{"formula": "Ba4ZnO5 (barium zinc oxide)", "sg": "Cmcm, No. 63", "xc": "a learned potential, which relaxed it where DFT didn't", "volume after relaxation with a machine-learning potential only [Å3/atom]": 19.11, "energy of formation from structural optimisation using only a machine-learning force field [eV/atom]": -2.633, "MLIP hull distance at the MLIP-optimized geometry [meV atom⁻¹]": 60}
{"formula": "Ti-Pt-Pb compound TiPtPb", "sg": "P4mm, No. 99", "xc": "a learned potential, which relaxed it where DFT didn't", "volume after relaxation with a machine-learning potential only [Å3/atom]": 19.97, "energy of formation from structural optimisation using only a machine-learning force field [eV/atom]": -0.511, "MLIP hull distance at the MLIP-optimized geometry [meV atom⁻¹]": 116}
{"formula": "K6Na4Ba2O7 (potassium sodium barium oxide)", "sg": "P-3m1, No. 164", "xc": "the learned potential PET-MAD, at its own relaxed structure and not DFT's", "volume after relaxation with a machine-learning potential only [Å3/atom]": 19.23, "energy of formation from structural optimisation using only a machine-learning force field [eV/atom]": -1.547, "MLIP hull distance at the MLIP-optimized geometry [meV atom⁻¹]": 32}
{"formula": "SrMo2N3 (strontium molybdenum nitride)", "sg": "R3m, No. 160", "xc": "a learned potential, which relaxed it where DFT didn't", "volume after relaxation with a machine-learning potential only [Å3/atom]": 11.41, "energy of formation from structural optimisation using only a machine-learning force field [eV/atom]": -0.480, "MLIP hull distance at the MLIP-optimized geometry [meV atom⁻¹]": 208}
{"formula": "Pt-Ti-Al compound Pt2TiAl", "sg": "Fm-3m, No. 225", "xc": "the learned potential PET-MAD, at its own relaxed structure and not DFT's", "volume after relaxation with a machine-learning potential only [Å3/atom]": 15.13, "energy of formation from structural optimisation using only a machine-learning force field [eV/atom]": -1.025, "MLIP hull distance at the MLIP-optimized geometry [meV atom⁻¹]": 42}
{"formula": "Pd-Cu-Pb compound PdCuPb", "sg": "P63/mmc, No. 194", "xc": "a learned potential, which relaxed it where DFT didn't", "volume after relaxation with a machine-learning potential only [Å3/atom]": 17.09, "energy of formation from structural optimisation using only a machine-learning force field [eV/atom]": -0.035, "MLIP hull distance at the MLIP-optimized geometry [meV atom⁻¹]": 166}
{"formula": "Bi2CdS4 (bismuth cadmium sulfide)", "sg": "P3m1, No. 156", "xc": "a learned potential, which relaxed it where DFT didn't", "volume after relaxation with a machine-learning potential only [Å3/atom]": 24.94, "energy of formation from structural optimisation using only a machine-learning force field [eV/atom]": -0.333, "MLIP hull distance at the MLIP-optimized geometry [meV atom⁻¹]": 114}
{"formula": "Ba2InN (barium indium nitride)", "sg": "C2/m, No. 12", "xc": "a learned potential, which relaxed it where DFT didn't", "volume after relaxation with a machine-learning potential only [Å3/atom]": 31.24, "energy of formation from structural optimisation using only a machine-learning force field [eV/atom]": -0.438, "MLIP hull distance at the MLIP-optimized geometry [meV atom⁻¹]": 106}
{"formula": "Ba-Pa-Pt compound BaPaPt2", "sg": "Fm-3m, No. 225", "xc": "the learned potential PET-MAD, at its own relaxed structure and not DFT's", "volume after relaxation with a machine-learning potential only [Å3/atom]": 23.69, "energy of formation from structural optimisation using only a machine-learning force field [eV/atom]": -0.651, "MLIP hull distance at the MLIP-optimized geometry [meV atom⁻¹]": 497}
{"formula": "Hf2In2N (hafnium indium nitride)", "sg": "P-3m1, No. 164", "xc": "a learned potential, which relaxed it where DFT didn't", "volume after relaxation with a machine-learning potential only [Å3/atom]": 17.93, "energy of formation from structural optimisation using only a machine-learning force field [eV/atom]": -0.822, "MLIP hull distance at the MLIP-optimized geometry [meV atom⁻¹]": 107}
{"formula": "Ca-Al compound Ca2Al5", "sg": "P63/mcm, No. 193", "xc": "a learned potential, which relaxed it where DFT didn't", "volume after relaxation with a machine-learning potential only [Å3/atom]": 20.83, "energy of formation from structural optimisation using only a machine-learning force field [eV/atom]": -0.114, "MLIP hull distance at the MLIP-optimized geometry [meV atom⁻¹]": 162}
{"formula": "Cs-Mg-Pt-Bi compound CsMgPt5Bi2", "sg": "P4/mmm, No. 123", "xc": "a learned potential, which relaxed it where DFT didn't", "volume after relaxation with a machine-learning potential only [Å3/atom]": 22.24, "energy of formation from structural optimisation using only a machine-learning force field [eV/atom]": -0.414, "MLIP hull distance at the MLIP-optimized geometry [meV atom⁻¹]": -10}
{"formula": "La-Ni-In compound LaNiIn", "sg": "P-62m, No. 189", "xc": "a learned potential, which relaxed it where DFT didn't", "volume after relaxation with a machine-learning potential only [Å3/atom]": 22.01, "energy of formation from structural optimisation using only a machine-learning force field [eV/atom]": -0.527, "MLIP hull distance at the MLIP-optimized geometry [meV atom⁻¹]": -23}
{"formula": "TiNb3WSi3 (titanium niobium tungsten silicide)", "sg": "P-31m, No. 162", "xc": "a learned potential, which relaxed it where DFT didn't", "volume after relaxation with a machine-learning potential only [Å3/atom]": 15.35, "energy of formation from structural optimisation using only a machine-learning force field [eV/atom]": -0.597, "MLIP hull distance at the MLIP-optimized geometry [meV atom⁻¹]": 49}